Calculated properties

an O vacancy with added N near the interface of amorphous SiO2 on amorphous InGaZnO4 (model 2) (1.3 Å into the amorphous InGaZnO4 from interface 2) was studied in TASK (remark: one site in one model; a metastable level in HSE06; the defect moves or rebonds away from this site; includes a wider rearrangement of the stack; the same calculation in HSE06 missed its lab check), where its defect level (+2/+1) above E<sub>V</sub> of a-InGaZnO<sub>4</sub> equals 1.23 eV. Within r2SCAN, N on O's site near the interface of amorphous Al2O3 on amorphous InGaZnO4 (2.7 Å into the amorphous Al2O3 from interface 1) (remark: one site in one model; one charge is only metastable; includes a wider rearrangement of the stack; an unsure charge correction; its depth differs with its charge; the same calculation in HSE06 missed its lab check) is found to have a defect level (+4/+3) above E<sub>V</sub> of a-InGaZnO<sub>4</sub> of 1.63 eV.